Calculated properties

Within r2SCAN molecular dynamics, the recoil ejection of HfF from the surface of fluorinated m-HfO2(-111) (18.3 F/nm²) (outward-normal kick to the whole HfF group incl. shared ligands, 4 Hf-O, 3 Hf-F and 1 F-Hf bonds to the surface, Hf 2.72 Å below the highest atom, 1.31 nm² cell, 0 K, one trajectory, 22.25 eV recoil, departing fragment = kicked atoms plus ligands that stayed on them, minus any that broke away) (remark: may be off, as the trajectory didn't conserve energy well) is found to have a F_max, restoring force on the departing fragment of 7.36 eV/Å and an upward displacement of the departing fragment at the peak retarding force of 3.47 Å. an isolated Bi adatom on Mg(0001) was studied in r2SCAN+rVV10 (remark: this method missed its lab check on barriers), where its lowest hopping diffusion barrier equals 0.088 eV. the reaction cyclo[CCHCHCHCH]* → CHCHCHCHC* on Si-terminated hexagonal MoSi2(10-11) was studied in optB88-vdW//rev-vdW-DF2 (remark: the same calculation in rev-vdW-DF2 missed its lab check), where its activation barrier relative to the adsorbed reactant equals 1.22 eV. The reaction OH* + N2H4 → NHNH2* + H2O (surface group's replacement) on hydroxylated bixbyite Y2O3 (111) bearing 3.1 bridging OH/nm² (simulation cell of area 1.94 nm²) was studied in r2SCAN+rVV10 (remark: not checked against measurements), where its reactant adsorption energy (negative if bound) equals -1.29 eV, its net energy change from isolated reactants to isolated products equals 0.35 eV, its energy of reaction ΔEr at the most favourable site studied (reactants and products both separated) equals 0.23 eV, its E(adsorbed products before desorption) − E(separated reactants) equals -0.48 eV and its ΔE_des (gaseous product) equals 0.83 eV. Within PBEsol on HSE06 geometries, an O vacancy with added H (charge +1; 0.5 Å into the amorphous HfO2 from the interface; nearest its centre are H at 0.0 Å, Hf at 1.9 Å and O at 2.7 Å) in a stack of amorphous HfO2 on amorphous Al2O3 (remark: atoms' shifts narrowly missed their lab check; one small model of the interface; includes a wider rearrangement of the stack; atoms move off their sites) is found to have a defect-induced initial-state ΔEB(Al 2p) for one atom at a distance of 2.8 Å from the defect center of 0.10 eV, a defect-induced O 1s core-level binding energy shift (initial-state approximation, single atom at 3.0 Å from the defect centre, lower-valued of 2 groups there) of -0.27 eV, a change in O 1s binding energy on introducing the defect (initial-state model, single atom, higher in value of 2 kinds of site 3.0 Å from the defect centre) of 0.51 eV, a defect-induced initial-state ΔEB(Hf 4f) for one atom at a distance of 3.0 Å from the defect center of 0.31 eV, a defect-induced initial-state ΔEB(Al 2p) for one atom at a distance of 3.1 Å from the defect center of 0.18 eV and a defect-induced initial-state ΔEB(O 1s) for one atom at a distance of 3.1 Å from the defect center of 0.46 eV. Within CCSD(T)//ωB97X-D3(BJ), the gas-phase dissociative ionization e⁻ + MoO2Cl2(AsH3) → MoO2Cl(AsH3)⁺ + Cl + 2 e⁻ (remark: not checked against measurements; some of this molecule's thresholds have a large triples correction) is found to have a thermochemical onset at 0 K of 10.89 eV. V_Ge near the HfO2/Ge(001) interface (at a depth of 1.8 Å in the Ge from interface 1, between its upper (001) surface and HfO2, site bound to 4 Ge) was studied in hybrid DFT (HSE06) (remark: one site in one model; a metastable level; includes a wider rearrangement of the stack; not converged with the cell's size; this method missed its lab check), where its vertical charge transition level above the Ge VBM (charge -1 → -2) equals 0.83 eV, its lattice relaxation energy following the vertical -1 → -2 transition equals 0.48 eV, its vertical charge transition level above the Ge VBM (charge -2 → -1) equals 0.15 eV, its lattice relaxation energy following the vertical -2 → -1 transition equals 0.20 eV and its ΔQ (-1/-2) equals 4.4 amu^½ Å. gaseous TaH2(C2H5)Cp2 was studied in ωB97X-D3(BJ), where its magnitude of the dipole moment equals 2.75 D. An O atom (bonded to 2 Ga; 3.66 Å from the defect) at interstitial H (charge -1; as H on metal; nearest metals Zn at 1.6 Å, Ga at 1.7 Å, Ga at 3.2 Å, Ga at 3.5 Å and Zn at 3.6 Å) in amorphous In-Ga-Zn-O (In:Ga:Zn = 2:3:1) was studied in HSE06 on r2SCAN geometries (remark: such values missed their lab check; a learned potential made the glass; usually not the lowest form at this charge), where its ¹⁷O quadrupole coupling C_Q (eQV_zz/h) equals 5.12 MHz. Within DFT (r2SCAN), a Ti dopant on a B site in c-boron arsenide (minimum-energy configuration at every charge state) (remark: not checked against measurements) is found to have a (0/+1) charge transition level above the VBM of 0.43 eV, a dε(+1/0)/dP, referenced to the VBM of 38 meV/GPa and a pressure dependence of the (+1/0) level depth below EC, d(EC − ET)/dP of -45 meV/GPa. Within DFT (r2SCAN), an O atom (bonded to 1 In, 1 Ga and 1 Zn; 2.93 Å from the defect) at an O vacancy holding one H (charge -1; as H on metal; the missing O was bonded to 2 In and 1 Zn; nearest metals In at 1.8 Å, In at 1.9 Å, Zn at 2.2 Å, Ga at 3.3 Å and Zn at 3.5 Å) in melt-quenched amorphous InGaZnO4 (quench rate 3 K/ps) (remark: not checked against measurements; a learned potential made the glass; it may ionize in a larger cell; metals trap two of the electrons, and in HSE06 such forms are almost never as stable as charge +1; without the cell's charged background, about 0.2 eV higher per unit of positive charge; with the core hole its sign may differ) is found to have an initial-state O 1s core-level shift (CLS) from the mean O binding energy in the defect-free film of 0.08 eV and an initial-state chemical shift of the O 1s XPS binding energy from the same atom's defect-free value of 0.08 eV. Within rev-vdW-DF2, CHOH_ads → HCO_ads + H_ads on silicon-terminated Mo5Si3(110) (remark: this method missed its lab check) is found to have an activation barrier relative to the adsorbed reactant of 0.78 eV. Within HSE06 ΔSCF on r2SCAN+rVV10 geometries, a Sb atom (in C2H6OSSb; bonded to O and S, and to O of the surface) of the adsorbed product of the step O-Sb(OEt)2* + H2S → O-Sb(OEt)(SH)* + EtOH (earlier: Sb(OEt)3 binds at O-H and loses OEt as EtOH) on α-cristobalite SiO2(101) with 4.9 Q³ silanols/nm² (surface concentration Γ = 0.61 nm⁻²) (remark: its lab check passed, but had no case like this; its calibration, in a metal, may not carry over; the product may have lower forms; less sure, as electrons probably drifted into a level that the hole pulls down) is found to have a binding energy Eb of the antimony 3d5/2 level with respect to the vacuum level of the surface without adsorbates (calibrated to one measured line) of 536.34 eV. The reaction O(surface) + 2 HF(g) → 2 F(surface) + H2O(g) on initially bare anatase TiO2(001), after replacing 10.9 O per nm² by 2 F each (1.28 nm² cell) was studied in (RPA+rSE)@PBEsol//r2SCAN+rVV10 (remark: not checked against measurements; a rebuilt layer, which a real surface needn't reach; rSE may overbind here; the starting surface has a lower form), where its integral reaction energy at this coverage, averaged from zero coverage equals -1.60 eV. the gas-phase conversion of SiH2Cl2 to PH2SiHCl2 via protonolysis by PH3 with release of H2 was studied in transition-state theory with Eckart tunneling on ωB97M-V//ωB97X-D3(BJ) (remark: this method missed its lab check on rates), where its decadic logarithm of the fraction of reactive collisions in the infinite-pressure limit at 100 °C equals -36.2, its decadic logarithm of the fraction of reactive collisions in the infinite-pressure limit at 200 °C equals -29.7, its decadic logarithm of the fraction of reactive collisions in the infinite-pressure limit at 300 °C equals -25.3 and its decadic logarithm of the fraction of reactive collisions in the infinite-pressure limit at 400 °C equals -22.1. An O atom (bonded to C, and to La of the surface; accepting an H bond from O) of intact adsorbed HCOOH on hydroxylated h-La2O3(0001) with 10.0 OH nm⁻² (surface concentration Γ = 0.83 nm⁻²) was studied in r2SCAN ΔSCF on r2SCAN+rVV10 geometries (remark: not checked against measurements; one of several forms of this termination; the surface is metastable, as it has a lower form; at best metastable, as a reacted form is lower; a bond of the surface opens; a little less sure, as it converged slowly), where its O 1s binding energy minus that of O bonded to C in gaseous HCOOH equals -4.42 eV and its O 1s core-level shift minus its initial-state part, relative to O bonded to C in gas-phase HCOOH equals -2.05 eV. Within r2SCAN+rVV10, beryllium- and zirconium-codoped wurtzite GaN, with 25% and 25% of cation sites occupied, respectively (fully relaxed, single Ga24Be12Zr12N48 SQS, single domain) (remark: this method missed its lab check) is found to have a piezoelectric coefficient d33 of 9.9 pm/V, a piezoelectric coefficient d31 of -3.8 pm/V, a piezoelectric coefficient d15 of -1.4 pm/V and a d33,f of a substrate-clamped film along the c axis of 6.51 pm/V. the hydrolysis of the Si–F bond of Si(OH)3-F in water (no further explicit solvent waters, etchant at 1 M, associative pathway) was studied in PBE0-D3(BJ)/SMD//B3LYP-D4 (remark: this method missed its lab check; in ωB97M-V/SMD it lies below a neighboring minimum, so is no barrier from that side), where its free energy of the Si–O bond-forming transition state TS1 relative to the isolated reactants at 25 °C equals 38.0 kJ/mol. A N–Si defect pair (N_O–Si_Zn) in zinc oxide (ZnO) (defect charge +1, Cs point symmetry) was studied in DFT (r2SCAN), where its average Si–O bond length over 3 bonds to the defect Si equals 1.689 Å, its nitrogen–silicon bond distance in the defect center equals 1.690 Å and its total spin moment m_spin equals 0 Bohr magnetons. Within DFT (r2SCAN), a Ga atom (bonded to 4 O; 3.33 Å from the defect) at an O vacancy holding one H (charge +1; as H on metal; the missing O was bonded to 2 Ga and 1 Zn; nearest metals Zn at 1.9 Å, Ga at 2.0 Å, Ga at 3.1 Å, Zn at 3.3 Å and Zn at 3.5 Å) in amorphous GaZnO_x (Ga/Zn = 1/1) (remark: such values missed their lab check; a learned potential made the glass) is found to have a ⁷¹Ga C_Q of -20.0 MHz and an electric-field-gradient (EFG) asymmetry η of 0.67. substitutional N on an O site near the amorphous HfO2/amorphous InGa3Zn2O8 interface (in the amorphous InGa3Zn2O8, 2.3 Å away from interface 1) was studied in DFT (r2SCAN) (remark: one site in one model; a metastable level in HSE06; the glass itself may hold the carrier; includes a wider rearrangement of the stack; the same calculation in HSE06 missed its lab check), where its (+3/+2) charge transition level above the VBM of amorphous InGa3Zn2O8 equals 1.41 eV and its (+2/+1) charge transition level above the VBM of amorphous InGa3Zn2O8 equals 1.15 eV. An ordered monolayer of the thiol C12H26S (R-SH → RS* + ½ H2, R = dodecyl) on bare WC(0001), ending in W (4.55 molecules per nm², 1 per cell) was studied in rev-vdW-DF2, where its count of tail torsion angles in the gauche state equals 0 per cell, its average number of bonds formed with the substrate equals 3 per molecule and its mean bond length between adsorbate S and surface W equals 2.50 Å. Within r2SCAN+rVV10, an isolated Pt adatom on Pt(111) with 0.25 ML Cl (remark: this method missed its lab check on metal adatoms; the adatom is metastable, as it's lower once it enters or rearranges the surface; the slab's magnetism may be an artefact; the clean slab's structure differs between functionals; the added element's arrangement is assumed) is found to have an energy of adsorption from the free atom (negative for stable adsorption) of -5.900 eV. Within DFT-PBEsol, Ca-vacancy-assisted migration of Ca-site Be in fluorite calcium fluoride (path: the lowest for long-range travel, charge -2) (remark: not checked against measurements) is found to have a lowest principal component of the activation elastic dipole tensor, transition state minus the orientation average of the ground state (positive if the crystal expands) of -3.0 eV, a middle principal value of the elastic dipole difference between the transition state and the orientational average of the ground state, positive for expansion of 5.0 eV and a max. principal value of the migration dipole tensor, transition state minus orientational average of the ground state (> 0 for expansion) of 12.4 eV. the Ru/o-Hf0.5Zr0.5O2/Ru stack in short circuit ((111)-oriented Pca2_1 film, (0001)-oriented metal) (6 cation planes thick, ordered alloy, hcp Ru strained to fit the film, single domain, polarization counted from cubic fluorite, with Ga in place of all the outermost cations and 1/2 O removed for each outermost cation at its top interface, polarized toward the top interface, at the interface that the polarization points away from) was studied in r2SCAN+rVV10 (remark: not checked against measurements; an interface reacted), where its number of contacts per unit area between film Hf and electrode Ru atoms equals 15.5 per nm², its minimum distance between Hf in the film and Ru in the electrode equals 3.01 Å and its average length of interfacial contacts between Hf atoms of the film and Ru atoms of the electrode equals 3.43 Å. Within r2SCAN molecular dynamics, one impact of a neutral 35 eV Ar atom on β-Si3N4(0001), bare and reconstructed (incidence along the surface normal, impact parameter 1.78 Å with respect to N at 0.8 Å depth and 0.46 Å with respect to Si at 1.9 Å depth, surface temperature 0 K, depth counted downward from the top host atom) (remark: one trajectory, not a mean) is found to have a lattice kinetic energy of the slab at time 34.5 fs of 15.60 eV, a lattice kinetic energy of the slab at time 51.3 fs of 8.52 eV, a lattice kinetic energy of the slab at time 68.5 fs of 9.19 eV, a lattice kinetic energy of the slab at time 84.7 fs of 7.21 eV, a lattice kinetic energy of the slab at time 115 fs of 9.74 eV and a lattice kinetic energy of the slab at time 130.1 fs of 10.47 eV. Within DFT (r2SCAN), Cl-for-Cu substitution at the coincidence-site-lattice interface of θ-CuAl2(001) (Al-terminated) and TaN(0001) (WC-type, N-terminated) (area per solute 1.08 nm², supercell with 3:15 surface cells, rotation angle 15°, in-plane strains in TaN of 0.1% and -3.7%) (remark: not checked against measurements; an idealized interface, with no sites tried inside the TaN; the solute relaxes over 1 Å off that site) is found to have a segregation energy from its most stable form, off the lattice sites beside an empty Cu site, in bulk CuAl2 (negative if bound) (most stable site) of -2.52 eV. the third transition state for hydrolysis of the Si-N bond of SiF3-N(CH3)2, a cluster model of SiCN, by water assisted by H3PO4 in aqueous solution (3 further explicit waters, etchant at 1 mol/L, associative path; at this point: Si-O breaks and 2 H transfers) was studied in ωB97M-V/SMD//B3LYP-D4, where its Si-N Wiberg bond order (bond to the leaving group) equals 0.50, its intrinsic atomic orbital (IAO) charge on the Si center equals 1.98 e and its IAO atomic charge on the departing N atom equals -0.50 e. An ordered monolayer of the thiol C10H5F17S (R-SH → RS* + H*, R = 1H,1H,2H,2H-perfluorodecyl, H* on a surface anion) on uncoated MgO(100) substrate (3.25 molecules/nm², 2 per cell) was studied in rev-vdW-DF2 (remark: this kind of calculation missed its lab check; protons moved, so the layer isn't quite the equation's product), where its coating thickness t (highest atom of the surface before coating to highest atom of the monolayer, H ignored) equals 14.1 Å. The reaction Cl(surface) + HF(g) → F(surface) + HCl(g) on mixed Cl/F-terminated Ge(100)-(2×1), made from the one-Cl-per-dimer-atom surface by replacing 6.3 Cl per nm² with F (cell area 1.28 nm²) was studied in r2SCAN+rVV10 (remark: this method missed its lab check on metals), where its integral reaction energy at this coverage, averaged from zero coverage equals 0.34 eV and its coverage-averaged reaction energy, 4.7 nm⁻² → this coverage equals 0.35 eV. A vacancy of Zn in zinc-blende ZnSe (F-43m) (net spin 0 μB at charge 0 and 1 μB at charge -1, in a metastable form at charge -1) was studied in DD-r2SCAN (remark: from an extrapolated curve; such values missed their lab check), where its relaxation energy in charge state 0, from the equilibrium geometry of charge state -1 equals 0.82 eV. The reaction Si-O + H2 → Si-H + H-O of one molecule with one Si-O bond in amorphous La2Si2O7 (at one 1.63 Å bond picked for a low transition state, with the attacked Si bonded to 4 O, and the leaving O to 1 Si and 2 La at angles of 99° and 124° to the bond) was studied in r2SCAN+rVV10 (remark: this method missed its lab check on reaction energies; a learned potential made the glass; other bonds change too; the search is unsure in glasses with a metal; includes a lasting rearrangement of the glass), where its reaction Gibbs energy at 25 °C and 1 bar partial pressure of each gas equals 1.05 eV, its reaction Gibbs energy at 400 °C and 1 bar partial pressure of each gas equals 1.53 eV and its reaction Gibbs energy at 900 °C and 1 bar partial pressure of each gas equals 2.17 eV.